First-principles data

With ωB97M-V/SMD//B3LYP-D4, we obtain for the aqueous cleavage of the Ge-O bond of GeH(SiH3)2-OH (a cluster model of SiGe) by HF with H3O⁺ (3 further explicit waters, etchant at 1 mol/L, its parts already together, associative path) (remark: this method missed its lab check; the change with temperature is unreliable; rough, as its top isn't a saddle) a Gibbs energy barrier at 80 °C (largest rise from the reactants or any minimum reached first) of 19.7 kJ/mol and a log10 of the Eyring rate per bond in s⁻¹ (80 °C, 1 mol/L of preassociated etchant) of 9.9.